DFT results

Within HSE06+D3(BJ), monoclinic SnBr$_2$I$_2$ (C2/c) (under 4.5 GPa) is found to have a calculated bandgap of 2.4 eV.
RbVBr6 (C2/m) (on the lattice of CsVBr6) was studied in HSE, where its calculated bandgap equals 1.4 eV.
monoclinic ordered Sc$_2$P$_{0.5}$As$_{0.5}$Bi (P2/m) was studied in HSE, where its calculated bandgap equals 0.0 eV.
Within PBEsol+D3(BJ), CuAl2AsSe2 (I-4m2) is found to have a calculated bandgap of 0.7 eV.